Simulation summary

| Compound | Space group | Theory | Shear modulus of elasticity [GPa] | E [GPa] |
|---|---|---|---|---|
| Rb3NaEr2(IO3)F9 | R3m | r²SCAN | 25 | 63 |
| AsTeSe4 | C2/m | r2SCAN+rVV10 | 15 | 39 |
| Be2Al8SiO16 | R3m | r²SCAN | 128 | 320 |
| MgSn3Sb3As | Pm-3m | r²SCAN | 23 | 61 |
| TiSn7O16 | Cmmm | r²SCAN | 101 | 260 |
| CsGaTe2 | C2/c | r2SCAN+rVV10 | 9 | 23 |
| AgSn2As3 | Cc | r2SCAN+rVV10 | 23 | 60 |
| Ta10Ga5GeC2 | Amm2 | r²SCAN | 129 | 322 |
| Ba3Al2ThO8 | P2_1 | PBEsol | 45 | 114 |
| NaLaFe6Pd2Sb24 | R-3 | PBEsol | 60 | 150 |
| LaAsO | Cmcm | LDA | 44 | 112 |
| Cu13Mg3Co4Pt3Rh3O26 | R3 | r2SCAN+U | 57 | 153 |
| Cu2Ge2AsP3 | Pmn2_1 | r²SCAN | 37 | 97 |
| Au2Cd3 | P-3m1 | r2SCAN+rVV10 | 18 | 52 |
| lithium magnesium orthosilicate | I-4 | r²SCAN | 51 | 130 |
| Ta3Mo4Re2Fe | P4/mmm | r²SCAN | 126 | 324 |
| WMo3Re4 | Pm | r²SCAN | 117 | 315 |
| BiInO3 | R3c | r2SCAN+rVV10 | 33 | 90 |
| Zn2HfMo4N8 | P2/m | r²SCAN | 141 | 360 |
| Li2TaNbO4 | Pmma | r2SCAN+rVV10 | 95 | 240 |
| RbTlCu2O2 | P-4m2 | r2SCAN+U | 9 | 23 |
| YCuPO | P4/nmm | r²SCAN | 44 | 116 |
| PbGdFeTiO6 | P2_1 | r²SCAN | 74 | 191 |
| Sr2La2TaNbV2O12 | Pc | r2SCAN+U | 79 | 203 |